Calculated properties

L10 AuCu, uniaxial strain ε = -1.6% along [001]; r2SCAN meta-GGA (remark: doubtful: the k-mesh, or the interpolation on it, may be too coarse); energy relative to the unstrained cell 1.263 meV/atom; uniaxial stress, positive in tension -0.660 GPa
MAX-phase Zr₂InN, under biaxial strain of +2% in the (112̄0) plane, other dimensions fixed; PET-OMAD-S (machine-learned potential); energy relative to the unstrained cell 11.77 meV/atom; mean in-plane stress, positive in tension 5.386 GPa
orthorhombic Ta₂O₅ in Pmmn, (001) plane strained biaxially by +3%; SevenNet-l3i5+D3(BJ) (machine-learned potential); energy relative to the unstrained cell 40.09 meV/atom; mean in-plane stress, positive in tension 14.22 GPa
cubic BaF2 in Fm-3m, -2% biaxial strain in the (001) plane; DFT (PBEsol); energy relative to the unstrained cell 5.513 meV/atom; mean in-plane stress, positive in tension -2.027 GPa
orthorhombic Sr₂GeO₄ in Ama2, under biaxial strain of -3% in the (010) plane, other dimensions fixed; rigid-ion Morse (force field); energy relative to the unstrained cell 15.05 meV/atom; mean in-plane stress, positive in tension -5.419 GPa
tetragonal InAl₂P₂As in I4̄m2, uniaxial strain ε = -3.6% along [110]; DFT (PBEsol); energy relative to the unstrained cell 6.193 meV/atom; uniaxial stress, positive in tension -2.289 GPa
trigonal NbGaF₆ in P312, (0001) plane strained biaxially by +1.6%; rMS-RPBEl; energy relative to the unstrained cell -0.332 meV/atom; mean in-plane stress, positive in tension 0.143 GPa
Au, uniaxial strain ε = +3% along [001]; PET-MAD-S 1.6 (machine-learned potential); energy relative to the unstrained cell 2.767 meV/atom; uniaxial stress, positive in tension 1.653 GPa
pyrite-type PbO2 in Pa-3, +4.5% shear strain between [110] and [001]; DFT-LDA; energy relative to the unstrained cell 6.491 meV/atom; shear stress 3.798 GPa
rhombohedral ScI₃ in R3̄, (0001) plane strained biaxially by +3%; rVV10; energy relative to the unstrained cell 8.275 meV/atom; mean in-plane stress, positive in tension 1.094 GPa
hexagonal Al₅C₃N in P6₃mc, under biaxial strain of +3% in the (101̄0) plane, other dimensions fixed; r2SCAN meta-GGA; energy relative to the unstrained cell 25.73 meV/atom; mean in-plane stress, positive in tension 11.41 GPa
rhombohedral InGa₆P₇ in R3m, (0001) plane strained biaxially by +1%; MACE-MPA-0 (machine-learned potential); energy relative to the unstrained cell 2.075 meV/atom; mean in-plane stress, positive in tension 1.512 GPa
orthorhombic La₃CuGe₃ in Imm2, (001) plane strained biaxially by -1%; MACE-MPA-0 (machine-learned potential); energy relative to the unstrained cell 1.857 meV/atom; mean in-plane stress, positive in tension -1.209 GPa
rhombohedral SnBi₂Se₂Te₂ in R3m, (0001) plane strained biaxially by +1.6%; r²SCAN+rVV10; energy relative to the unstrained cell 3.479 meV/atom; mean in-plane stress, positive in tension 1.107 GPa
monoclinic SrCaY₂Au₄Zn₄ in C2/m, under biaxial strain of +2.4% in the (001) plane, other dimensions fixed; HISS; energy relative to the unstrained cell 10.88 meV/atom; mean in-plane stress, positive in tension 3.033 GPa
trigonal Pd₂In₃ in P3̄m1, uniaxial ε_[0001] = +2.4%, ε⊥ = 0; r2SCAN meta-GGA (remark: doubtful); energy relative to the unstrained cell 5.999 meV/atom
Cu3PS4 in Pmn21, +1.6% biaxial strain in the (001) plane, other dimensions held; DFT (PBEsol); energy relative to the unstrained cell 5.511 meV/atom; mean in-plane stress, positive in tension 3.181 GPa
ZnIn2SnO6 in R3, -1.2% uniaxial strain along [0001]; PBEsol+D3; energy relative to the unstrained cell 0.826 meV/atom; uniaxial stress, positive in tension -1.860 GPa
ZnTe, (001) plane strained biaxially by -1.5%; DFT (PBEsol); energy relative to the unstrained cell 2.705 meV/atom; mean in-plane stress, positive in tension -1.053 GPa
cubic ordered Ba₀.₇₅Sr₀.₂₅O in Pm3̄m, [110]–[001] shear strain: +3%; optB88-vdW; energy relative to the unstrained cell 2.319 meV/atom; shear stress 1.206 GPa
rhombohedral LaAuO₂ in R3̄m, (0001) plane strained biaxially by +1%; N12; energy relative to the unstrained cell 1.613 meV/atom; mean in-plane stress, positive in tension 1.605 GPa
rhombohedral Pb₃SnSe₃Te in R3m, under biaxial strain of -3% in the (0001) plane, other dimensions fixed; GFN1-xTB (tight binding); energy relative to the unstrained cell 31.50 meV/atom; mean in-plane stress, positive in tension -6.764 GPa
tetragonal Sb₄AlNAs₄ in I4̄, uniaxial strain ε = -1% along [110]; PET-OMAD-S (machine-learned potential) (remark: doubtful: the cells may differ in a second way, such as a distortion that only some of them made, so their differences needn't come from the stated change); energy relative to the unstrained cell 0.103 meV/atom; uniaxial stress, positive in tension -0.256 GPa
monoclinic Rb₂PbCd₂Se₄ in C2/m, uniaxial strain ε = +2% along [010]; WC; energy relative to the unstrained cell 1.630 meV/atom; uniaxial stress, positive in tension 0.866 GPa